With r²SCAN+SOC, we obtain for the ordered BaSe0.5Te0.5(11-20) surface in No. 166 (9.5 Å slab) (remark: doubtful: it includes the strain energy of another functional's geometry) an E_surf of 0.58 J m-2. With HISS, we obtain for a sheet of Ta2CS2 a DOS within ~0.4 eV of E_F of 0.205 states/eV per atom. With PBEsol, we obtain for Lu2YLaO6 in No. 31 an onset energy of strong light absorption (abs. coeff. 10/μm) of 4.655 eV, a 589 nm reflectivity of 14.97 %, a 589 nm refractive index of 2.262, an optical constant k at λ = 589 nm of 0.000, a 193 nm refractive index of 2.771 and an optical constant k at λ = 193 nm of 1.034. With r²SCAN+D3(BJ)-ATM, we obtain for Si substituting for N in La4NS3Cl3 in P63mc (1 in 4) a theoretical widest band gap in the vicinity of the Fermi level of 1.395 eV and a theoretical HOMO-LUMO gap of 0.000 eV. Calculations on AlCaSiH in No. 156 with AM05 (remark: doubtful: the gap is so narrow that the bands may be crossed or inverted) yield a theoretical E_gap of 0.07 eV. Calculations on Ta substituting for Zn in ilmenite-type ZnGeO3 in R-3 (1 in 8) with PBEsol yield an energy of substitution of 0.61 eV. Calculations on cobalt-site gold (site 1 of 4) in Co4Si5 in No. 11 (1-in-16 replacement) with PBEsol yield an energy of substitution of 1.60 eV. With v2-sregTM, we obtain for InHf4N in No. 10 (remark: doubtful: the average over energy may be far from the value at the Fermi level itself, and can even change the other way) a DOS within ~0.4 eV of E_F of 0.596 states/eV per atom. Calculations on bismuth-site tellurium in BiCu2O4 in No. 15 (1-in-4 replacement) with PBEsol (remark: doubtful: it relaxed to a cell whose proportions differ from the given one's by over 8%) yield an energy of substitution of 1.04 eV. With optPBE-vdW, we obtain for Ga substituting for Si in Ta2Ni2GeSi in Pmc21 (1 in 4) a DOS within ~0.4 eV of E_F of 0.576 states/eV per atom. Calculations on a (001) film of SnLa2O (slab thickness of about 9 Å, indexed in the ordered cell, La atoms nearest the surface replaced with Pr) with PBEsol yield a theoretical E_gap of 0.00 eV. Calculations on a neutral zinc-on-aluminum antisite defect (site 2 of 2) in Al4ZnGeN6 in No. 8 (supercell size: 36 atoms) with mBEEF yield a theoretical widest band gap in the vicinity of the Fermi level of 2.805 eV and a theoretical HOMO-LUMO gap of 0.000 eV. Calculations on the Zn2Au2CaSr(11-20) surface in No. 164 (11.3 Å slab) with PET-MAD-S 1.6 (machine-learned potential) yield an E_surf of 0.81 J m-2. With PBEsol, we obtain for the (100) surface of LuPb2 in I4/mmm (7.7 Å film) a DOS within ~0.2 eV of E_F of 1.152 states/eV per atom. With r²SCAN+D3(BJ)-ATM, we obtain for cadmium-site germanium in zinc-blende CdSe in No. 216 (1-in-16 replacement) (remark: doubtful: it includes the strain energy of another functional's geometry) an energy of substitution of 1.87 eV. Calculations on the Pt2Mg5(001) surface in No. 15 (11.2 Å slab) with r²SCAN+D3(BJ)+SOC (remark: doubtful: it includes the strain energy of another functional's geometry) yield an E_surf of 1.58 J m-2. With HISS, we obtain for Ge substituting for I (site 2 of 2) in a sheet of LiInI4O12 (1 in 8) (remark: doubtful) an E_vac − E_VBM of 8.43 eV. Calculations on La3PSe2 in No. 71 with r2SCAN yield a cell parameter a of 4.292 angstrom, a cell length b of 6.083 angstrom and a c-axis lattice parameter of 12.99 angstrom. Calculations on the SnNiBa(110) surface in No. 198 (9.7 Å slab) with PBEsol yield a theoretical E_gap of 0.00 eV. With PBEsol, we obtain for tantalum-site niobium (site 1 of 3) in MoTaC2 in No. 143 (1-in-9 replacement) an energy of substitution of 0.09 eV. Calculations on magnesium-site copper (next to 1 S and 3 Se) in CdMgSSe in No. 8 (1-in-8 replacement) with r2SCAN (remark: doubtful: the moment doesn't fit the electron count, so bands are partly filled on this k-mesh) yield a theoretical widest band gap in the vicinity of the Fermi level of 1.572 eV and a theoretical HOMO-LUMO gap of 0.000 eV. With BEEF-vdW, we obtain for chlorine-site tellurium in RbGeF2Cl in No. 11 (1-in-6 replacement) (remark: doubtful: it includes the strain energy of another functional's geometry) an energy of substitution of 3.04 eV. With HISS, we obtain for Bi2ZnZr3Hf3 in No. 157 a DOS within ~0.4 eV of E_F of 0.423 states/eV per atom. With DD-r²SCANH, we obtain for indium-site palladium in hexagonal GaInO3 in No. 194 (1-in-8 replacement) a theoretical HOMO-LUMO gap of 3.095 eV, a total spin magnetic moment of the cell of 1 Bohr magnetons and a largest atomic spin magnetic moment of 0.677 Bohr magnetons. Calculations on a neutral antimony-on-cadmium antisite defect in Ca2CdSbBi in No. 36 (30-atom supercell, referenced to the pure elements) with PET-OMat-S+D3(BJ) (machine-learned potential) yield a defect formation enthalpy ΔH_f of 1.36 eV. Calculations on a neutral yttrium-on-indium antisite defect in In3Au2PtY3 in No. 157 (supercell size: 27 atoms) with r²SCAN+D3(BJ)-ATM yield a DOS within ~0.4 eV of E_F of 0.483 states/eV per atom. Calculations on platinum-site lutetium in half-Heusler PtTiGe in No. 216 (with 25% lutetium) with PBEsol (remark: doubtful: the moment doesn't fit the electron count, so bands are partly filled on this k-mesh) yield a total spin magnetic moment of the cell of 0.812 Bohr magnetons and a largest atomic spin magnetic moment of 0.140 Bohr magnetons. With HSE03, we obtain for the (100) surface of KNa2VO4 in I-42m (11.5 Å film) a theoretical minimum direct energy gap of 4.830 eV. Calculations on niobium-site gallium in delta′-NbN in No. 194 (1-in-24 replacement) with r2SCAN yield a cell parameter a of 2.969 angstrom, a c-axis lattice parameter of 5.585 angstrom, an avg. dopant–NN distance (6 neighbors) of 2.272 angstrom and an atomic volume change ΔΩ/Ω_0 of 0.005 %. With GAM, we obtain for a sheet of CaFAt an E_vac − E_VBM of 5.62 eV. Calculations on a neutral Fe-on-Si antisite in FeAlSi in I4mm (27-atom cell) with AM05 yield a DOS within ~0.4 eV of E_F of 0.382 states/eV per atom, a DOS spin polarization near E_F of -15.45 %, a total spin magnetic moment of the cell of 9.67 Bohr magnetons and a largest atomic spin magnetic moment of 2.257 Bohr magnetons. With HSE06, we obtain for BiTaY2O8 in No. 119 a theoretical E_gap of 3.50 eV.